Calculated properties

With GGA-PBEsol, we obtain for Ba4Zr2SnPbO12 in I4/mmm, tetragonal a formation energy referenced to the P4/mmm phases of Ba2ZrSnO6 and Ba2ZrPbO6 of -1.321 meV atom⁻¹.